Calculated properties

gas-phase dissociation MoCp(NH2)⁺ → Mo(NH2) + Cp⁺
functional: ωB97M-V//ωB97X-D3(BJ)
remark: not checked against measurements; a structure keeps a stray imaginary mode
dissociation energy (T = 0 K): 6.18 eV

dissociation of ZnH(OH)⁺ into ZnH and OH⁺ in the gas phase
functional: ωB97M-V//ωB97X-D3(BJ)
remark: not checked against measurements
dissociation energy (T = 0 K): 6.71 eV

formation of the Fe(NO)⁻ product ion from gas-phase Fe(CO)(NO)⁻ by CO loss
functional: ωB97M-V//ωB97X-D3(BJ)
remark: not checked against measurements; spin-contaminated
dissociation energy (T = 0 K): 1.19 eV

anion fragmentation (TeH(NCO)⁻ → TeH + NCO⁻, gas phase)
functional: ωB97M-V//ωB97X-D3(BJ)
remark: not checked against measurements
dissociation energy (T = 0 K): 0.50 eV

gas-phase dissociation Zr(MeCp)Me(OMe)⁺ → Zr(MeCp)Me⁺ + OCH3
functional: ωB97M-V//ωB97X-D3(BJ)
remark: not checked against measurements
dissociation energy (T = 0 K): 4.97 eV

VF₄⁺ → VF₃⁺ + F (gas phase)
functional: ωB97M-V//ωB97X-D3(BJ)
remark: not checked against measurements
dissociation energy (T = 0 K): 4.01 eV

gas-phase fragmentation of the loose ion–neutral complex SiCl₂(NH₃)⁻ to Cl⁻ + SiCl(NH₃)
functional: ωB97M-V//ωB97X-D3(BJ)
remark: not checked against measurements
dissociation energy (T = 0 K): 1.45 eV

gas-phase dissociation SiH3(NMe2)⁺ → SiH2(NMe2) + H⁺
functional: ωB97M-V//ωB97X-D3(BJ)
remark: not checked against measurements
dissociation energy (T = 0 K): 9.17 eV